Calculated properties

r2SCAN-D4//ωB97X-D3(BJ) run on gas-phase dissociative electron attachment e⁻ + Mo(NtBu)2(OH)2 → Mo(NtBu)(OH)2 + NtBu⁻ (remark: not checked against measurements; a ground state's spin is unsure) finished: thermodynamic threshold (T = 0 K) = 4.46 eV
r2SCAN on r2SCAN+rVV10 geometries run on amorphous Si28B6P4O75 (BPSG, 3 B : 2 P : 14 Si), reaction Si-O + H2O → Si-OH + H-O of one molecule with one Si-O bond, at one 1.65 Å bond picked for a low product, with the attacked Si bonded to 4 O, and the leaving O to 1 P and 1 Si at an angle of 137° to the bond (remark: the same calculation in r2SCAN+rVV10 missed its lab check on reaction energies; the glass is a bond-switching model) finished: ΔEr with respect to the isolated gas molecule and the empty glass host (exothermic if < 0) = -0.54 eV
r2SCAN with HSE06 band edges run on gallium mononitride, zinc in an interstitial position (Zn_i) (remark: a lower state may be missing; a charge may not be stable; a further charge may be stable) finished: highest stable charge state = 2 e, lowest value of q among the stable charge states = 0.00 e
HSE06 run on amorphous ZrO2 on amorphous SiO2, O atom (bonded to 2 Si at 1.63 Å with an angle of 130°; 5.9 Å into the amorphous SiO2 from the interface) in a stack (remark: one small model of the interface) finished: ground-state O partial charge from intrinsic atomic orbitals = -0.91 e
r2SCAN+rVV10 run on wurtzite-type Al0.75Y0.25N(0001) capacitor with Si-terminated NiSi2(111) electrodes at zero bias, 8 cation planes thick, ordered alloy with zigzag chains of the rarer cation, fluorite-type NiSi2 strained to fit the film, abrupt single-domain model, at the interface that the polarization points toward (remark: not checked against measurements) finished: film–electrode spacing, measured from the outermost cations to the first electrode plane = 2.11 Å, out-of-plane buckling of the electrode's atomic layer adjacent to the film = 0.12 Å, Q_Bader/A of the electrode's nearer half = -3.76 e/nm², mean Bader charge on the outermost nitrogen atoms of the film = -2.31 e, maximum protrusion of film nitrogen beyond the film's outermost cations = 0.17 Å
transition-state theory on ωB97M-V//r2SCAN+rVV10 run on a-HfO2 (6.7 OH/nm²), reaction PH2(tBu) → C4H10P* + H* (by P-H scission, with the H going to the surface's O; PH2(tBu) = (tert-butyl)phosphine), 1.19 nm² cell, gas at 10 Pa (remark: r2SCAN+rVV10 missed its lab check on sticking probabilities; a by-product's leaving isn't counted; one patch of a glass that a learned potential made; other bonds change too; the product can fall back, so it assumes a further step that takes 1 s) finished: log10 of the site-normalised net rate (s⁻¹) at 150 °C, parallel reactions not considered = -12.8, log10 of the site-normalised net rate (s⁻¹) at 250 °C, parallel reactions not considered = -13.0, log10 of the site-normalised net rate (s⁻¹) at 350 °C, parallel reactions not considered = -13.1, log10 of the site-normalised net rate (s⁻¹) at 450 °C, parallel reactions not considered = -13.2
ωB97M-V//ωB97X-D3(BJ) run on anion dissociation (SnCl3(NCO)⁻ → SnCl2(NCO)⁻ + Cl, gas phase) (remark: not checked against measurements) finished: reaction energy for dissociation at 0 K = 1.92 eV
r2SCAN run on amorphous 4:2:3 indium-gallium-zinc oxide, O atom (bonded to 2 In and 2 Zn; 2.89 Å from the defect) at interstitial H (charge -1; as H on metal; nearest metals In at 1.8 Å, Ga at 2.3 Å, Ga at 2.7 Å, Zn at 2.8 Å and Zn at 3.0 Å) (remark: such values missed their lab check; a learned potential made the glass; usually not the lowest form at this charge) finished: ¹⁷O quadrupole coupling constant (C_Q) = 2.85 MHz, quadrupole asymmetry parameter η = 0.83
r2SCAN+rVV10 run on H2O2 adsorbed on Si(100)-(2×1), with one NH2 and one H on each dimer, and every NH2 on the same side of the row, coverage 0.85 per nm², reacted: split into OH2 (unbound) and O (on Si), 1 O-O and 1 O-H bonds opened and 1 O-H bond formed (remark: not checked against measurements; other products may be lower) finished: reactive adsorption energy from the gas (negative if exothermic) = -5.99 eV
B2GP-PLYP-D3(BJ)//ωB97X-D3(BJ) run on the gas-phase dissociative electron attachment e⁻ + W(tBu)F5 → W(tBu)F4⁻ + F (remark: not checked against measurements) finished: thermodynamic threshold (T = 0 K) = 2.36 eV
DD-RSH-CAM run on 4H-SiC (space group P63mc), Sc on Si's site, on the 2a site with 4 C neighbours at a mean 1.88 Å (remark: less sure for a partly filled d or f shell; a lower state may be missing; this method missed its lab check) finished: (+/0) donor level above the valence band = 0.16 eV, donor ionization energy (+/0) = 3.17 eV, acceptor ionization energy (0/-) = 0.61 eV, (0/-) acceptor level below the conduction band = 2.73 eV; vs experiment: SiC (6H, P63mc): defect level above the valence band = 0.24 eV (for Sc, acceptor, thermal ionisation), defect level above the valence band = 0.24 eV (for Sc, acceptor, first of two levels, thermal ionisation energy)
ωB97M-V//ωB97X-D3(BJ) run on gas-phase dissociative electron attachment e⁻ + SbMe2(SMe) → SbMe(SMe)⁻ + CH3 (remark: not checked against measurements) finished: thermodynamic threshold (T = 0 K) = 1.11 eV
r2SCAN+rVV10 run on hydroxylated anatase TiO2(001) at 4.7 terminal OH per 100 Å² after adsorbing 6.2 HCl per 100 Å², 1.28 nm² cell (remark: from a provisional projection) finished: mean ICOHP per H-O bond, added H with 1 O neighbors = -8.73 eV, avg. H-O bond order from ICOBI, added H on 1 O = 0.70
LC-ωPBE-D3(BJ)/SMD//B3LYP-D4 run on aqueous cleavage of the Si-Si bond of Si(SiH3)(CH3)(OH)-SiH3 (a cluster model of silicon with carbon) by HF, 3 further explicit waters, etchant at 1 mol/L, associative path (remark: this method missed its lab check) finished: ΔG‡ at 25 °C (maximum rise in G from the reactants or any prior minimum) = 103.1 kJ/mol, log10 k (Eyring, per bond, k in s⁻¹, 25 °C, 1 M etchant) = -5.3
rev-vdW-DF2 run on RuI3* dissociation to RuI2* + I* at the (0001) surface of ruthenium finished: dTS(Ru-I), breaking bond = 3.78 Å, ν_imag of the transition state (magnitude, slab frozen) = 43 cm-1, Q_ads^TS (Bader, net) = -0.44 e, ΔZPE‡ (forward) = 0.00 eV
rev-vdW-DF2//r2SCAN+rVV10 run on bare C54-phase TiSi2(001), reaction [C6H6N]* + Ru(tmm)(CO)3 → [C6H6N]Ru(tmm)(CO)2* + CO (Ru(tmm)(CO)3 = tricarbonyl(trimethylenemethane)ruthenium) at a full inhibitor layer of aniline (bound by aniline → C6H6N* + H*; 4.5 per nm²), 1.57 nm² cell (remark: not checked against measurements; from a constrained structure, not a true saddle; the slab has a lower form) finished: apparent activation energy relative to the separated reactants = 6.05 eV, energy barrier with respect to the adsorbed state = 6.39 eV
r2SCAN+rVV10 run on W_6 on bare CoSi2(111) terminated by a Si-Co-Si trilayer, lowest heaped or upright form finished: smallest W-W separation within the cluster = 2.46 Å, distance to the nearest surface Si atom = 2.47 Å, overall charge state of the cluster from Bader charge analysis = 1.64 e, net spin magnetization of the cluster by Hirshfeld partitioning = 0.0 μB, cluster–substrate binding energy excluding the relaxation of the detached cluster (positive = bound) = 20.44 eV
ωB97M(2)//PBE0-D3(BJ) run on gas-phase reaction MoF5(OEt) → MoF5 + OEt (remark: not checked against measurements) finished: reaction enthalpy for bond cleavage at 298 K = 278.2 kJ/mol
rev-vdW-DF2 run on SiN(C(CH3)(NCH3))(CH3) adsorbed on Si-terminated MnP-type RhSi(011) (axes b < a < c) finished: sum of net atomic Bader charges over the adsorbate = 0.15 e, ΔΦ_ads at an area of 1.58 nm² per adsorbate = -1.36 eV, highest unscaled harmonic adsorbate frequency ω_max = 3077 cm-1
ωB97X-D3(BJ) run on reactant adduct in the vapor-phase protolysis step SiH3N(CH3)2 + HCl → SiH3Cl + HN(CH3)2, singlet finished: interatomic distance R(Si-N) for the bond cleaved during the reaction = 1.75 Å, Si-N Mayer bond order (bond broken by the reaction) = 0.99, interatomic distance R(H-Cl) for the bond cleaved during the reaction = 1.35 Å, H-Cl Mayer bond order (bond broken by the reaction) = 0.85, Si-Cl internuclear distance for the bond formed in going from reactants to products = 3.91 Å, MBO of the Si–Cl bond that forms in the reaction = 0.02
rev-vdW-DF2 run on elementary step H2* → 2H* on Mo(110) with a Cl precoverage of 8.9 × 10¹⁴ atoms/cm², 1.12 nm² cell (remark: this method missed its lab check on clean surfaces' barriers; the layer rearranges into a higher form than its reference, and a lower one may exist) finished: reverse barrier referenced to the products adsorbed separately = 0.92 eV
PBEsol run on TiOsP (space group P-62m), r2SCAN structure finished: ρ₀λ product along a (constant mean free path approximation) = 28.4 ×10⁻¹⁶ Ω m², ρ₀λ product along c (constant mean free path approximation) = 7.64 ×10⁻¹⁶ Ω m², resistivity × mean free path (constant MFP, based on direction-averaged conductivity) = 14.9 ×10⁻¹⁶ Ω m²
LDA run on polar o-phase ZrO2 with Ce on 6.25% of cation sites, the dopants occupying neighbouring cation planes one after another, perpendicular to the Pca2_1 c axis, stress-free, Zr30Ce2O64 cell, uniform polarization reversal through the tetragonal structure (remark: the same calculation in r2SCAN+rVV10 missed its lab check; real films switch at far lower fields) finished: intrinsic switching field from the maximum slope of the energy path, forward = 7.6 MV/cm, backward-switching intrinsic Ec, from the steepest gradient of the energy–polarization path = 7.6 MV/cm
PBEsol run on tetragonal (P42/nmc) ZrO2 co-doped with Al on 3.12% and Y on 3.12% of the cation sites, with compensating vacancies on 1.56% of the O sites, stress-free, one quasi-random Zr30AlYO63 cell (remark: not checked against measurements) finished: average high-frequency dielectric constant ε∞ = 5.46
ωB97M-V//ωB97X-D3(BJ) run on gas-phase dissociation MoO2Cl(OEt)⁺ → MoO2(OEt)⁺ + Cl (remark: not checked against measurements; the ion is at best metastable) finished: reaction energy for dissociation at 0 K = 2.37 eV
r2SCAN+rVV10 run on BiCl3 on hydroxylated α-Al2O3(0001) with 15.3 bridging OH per nm², coverage 0.73 per nm², intact finished: adsorbate charge state from Bader charge analysis (net charge, electron gain negative) = -0.15 e, adsorbate-induced shift of the vacuum level = 1.90 eV
r2SCAN run on amorphous oxide of In and Ga in the atomic ratio 1:1, O atom (bonded to 2 In and 1 Ga; 3.74 Å from the defect) at an O vacancy (charge +2; the missing O was bonded to 1 In and 2 Ga; nearest metals Ga at 1.7 Å, Ga at 1.8 Å, In at 2.1 Å, Ga at 3.0 Å and Ga at 3.2 Å) (remark: not checked against measurements; a learned potential made the glass; without the cell's charged background, about 0.2 eV higher per unit of positive charge; with the core hole its sign may differ) finished: ΔEB(O 1s, initial state) with respect to the pristine-film O average = -0.90 eV, O 1s binding energy shift without final-state effects, relative to the same atom in the absence of the defect = -0.29 eV
HSE06 run on an O vacancy with added 2 F near the interface of amorphous HfO2 on amorphous InGa3Zn2O8, 6.3 Å into the amorphous InGa3Zn2O8 from interface 1 (remark: one site in one model; a nearby site is lower; a lower state of another sort isn't counted; a lower structure may be missing; not checked against measurements) finished: passivation reaction energy referenced to F2 molecules, with the Fermi level at mid-gap of amorphous InGa3Zn2O8 (negative = exothermic) = -5.74 eV, passivation energy by reaction with 2 HF molecules and release of H2, negative if exothermic, Fermi level at midgap of amorphous InGa3Zn2O8 = 0.07 eV
r2SCAN-D4//ωB97X-D3(BJ) run on gaseous Ga(SH), name: (sulfanyl)gallium (remark: not checked against measurements) finished: ionisation energy (vertical) = 8.85 eV, ionization energy (adiabatic) = 8.84 eV, EA_v = 0.34 eV, EA (adiabatic) = 0.42 eV, anion vertical detachment energy = 0.47 eV
dielectric-dependent range-separated hybrid r2SCAN run on free-standing monolayer WSi2N4 finished: calculated energy band gap = 3.26 eV
r2SCAN+rVV10//rev-vdW-DF2 run on the reaction Cu(P(CH3)3)(acac)(g) + 3/2 [AlI3]2(g) + 7/2 H2(g) → CuAl2(s) + Al(acac)I2(g) + P(CH3)3(g) + 7 HI(g), acac: acetylacetonate (remark: this method missed its lab check, putting depositions too far uphill) finished: reaction energy without zero-point or thermal corrections = 5.21 eV, free energy change of the reaction at 200 °C, 1 bar of each gas = 2.88 eV, free energy change of the reaction at 300 °C, 1 bar of each gas = 2.46 eV, free energy change of the reaction at 400 °C, 1 bar of each gas = 2.04 eV
binary-encounter-Bethe (BEB) theory on Hartree-Fock orbitals with an ωB97M-V threshold run on gaseous CoCl2Br, name: bromodichlorocobalt (remark: not checked against measurements; Hartree-Fock's electronic state may differ from DFT's) finished: electron-impact TICS at 12 eV = 0.0787 Å², electron-impact TICS at 15 eV = 1.32 Å², electron-impact TICS at 20 eV = 4.39 Å², electron-impact TICS at 30 eV = 8.24 Å², electron-impact TICS at 50 eV = 11.4 Å², electron-impact TICS at 70 eV = 12.0 Å²